First-principles data

Ag_Mo in free-standing monolayer 2H-MoSe<sub>2</sub> | rev-vdW-DF2 (remark: not checked against measurements) | ΔE<sub>f</sub>(q = 0) with μ_Ag from fcc Ag and μ_Mo from bcc Mo 5.59 eV
substitutional Mg on the B site next to V_N in suspended monolayer h-BN | rev-vdW-DF2 (remark: depends on the cell's size; not checked against measurements) | formation energy when neutral (from hcp Mg, α-B and N2 gas) 7.70 eV
W_Mo defect in freestanding single-layer 2H-MoS<sub>2</sub> at +4% biaxial strain | hybrid DFT (HSE06) (remark: not checked against measurements) | neutral formation energy with elemental references body-centred cubic tungsten and molybdenum 0.13 eV
OH on Se's site in free-standing monolayer WSe2 (2H) under 2% biaxial compression | rev-vdW-DF2 (remark: a lower bound, as the guest's own compounds aren't counted; not checked against measurements) | E<sub>f</sub> (q = 0), W-rich, μ_O from O<sub>2</sub> gas and μ_H from H<sub>2</sub> gas -1.40 eV | E<sub>f</sub> (q = 0), Se-rich, μ_O from O<sub>2</sub> gas and μ_H from H<sub>2</sub> gas -0.68 eV
CH3 on Te's site in free-standing monolayer 2H-MoTe2 | r²SCAN+rVV10 (remark: the same atoms are lower as another defect; not checked against measurements) | formation energy when neutral (from graphite, H2 gas and solid Te) 2.14 eV
vanadium on Zr's site in free-standing monolayer ZrNCl (β) | rev-vdW-DF2 (remark: not checked against measurements) | formation energy when neutral (from bcc V and hcp Zr) 3.35 eV